We ran hybrid DFT (HSE06) on sulfur substituting for silicon with added hydrogen close to the interface between SiO2 and Si(001) (4.0 Å on the silicon side of interface no. 1) (remark: one site in one model; this method missed its lab check) and found that its isotropic Si-29 hyperfine coupling of the atom with the most spin (charge state 0) is -272.3 MHz.